First-principles data

SnPtS2Se2 (space group Cm), sheet, 4 layers
functional: HISS
remark: doubtful
ionisation energy: 5.10 eV

PbSnS2 (lead tin sulfide) (space group C2/m, no. 12), (010) slab, 6.2 Å film
functional: DFT-PBEsol
ionisation energy: 4.09 eV

CdCu2GeSSe3 (space group Cm, no. 8), (010) slab, 16.0 Å film
functional: AM05
ionisation energy: 5.08 eV

AcZn2VN4 (actinium zinc vanadium nitride) (space group I-42m, no. 121), (100) slab, 8.0 Å film
functional: BEEF-vdW
ionisation energy: 5.30 eV

HfWTi2O8 (hafnium tungsten titanium oxide), (100) film, about 10 Å thick ({100} on the underlying tetragonal axes)
functional: hybrid DFT (HSE06)
remark: doubtful
ionisation energy: 5.32 eV

Y2ScIn3Se6 (space group C2/m), (010) surface, 18.0 Å film
functional: MS1
ionisation energy: 3.72 eV

Pb3SnSe2Te2 (space group Cm), (010) surface, 8.8 Å film
functional: HISS
ionisation energy: 5.09 eV

Zn6Se5Te (space group P31m, no. 157), (10-10) slab, 6.0 Å film
functional: DFT-PBEsol
ionisation energy: 5.76 eV

CdHgZn3Se5 (space group Imm2), (100) surface, 8.2 Å film
functional: DFT-PBEsol
ionisation energy: 5.44 eV

MgMn2O8, W substituting for Mn in a sheet, 1 in 6
functional: HISS
remark: doubtful
ionisation energy: 9.57 eV

MoSSe (space group Pmmn, no. 59), sheet, 4 layers
functional: TASK
ionisation energy: 5.23 eV

MgCaSbI, sheet
functional: sX-LDA
ionisation energy: 5.62 eV

LiAg3Cl4 (lithium silver chloride) (space group I-42m, no. 121), (100) slab, 14.5 Å film
functional: DFT-PBEsol
ionisation energy: 7.20 eV

CaV3O8 (calcium vanadium oxide) (space group C2/m, no. 12), (110) slab, 9.3 Å film
functional: vdW-DF2
ionisation energy: 5.66 eV

SrMg2As2 (strontium magnesium arsenide) (space group P-3m1, no. 164), (10-11) slab, 13.5 Å film
functional: HISS
ionisation energy: 4.34 eV

SrSnS2 (strontium tin sulfide) (space group Cm, no. 8), (010) slab, 5.9 Å film
functional: TASK
ionisation energy: 3.81 eV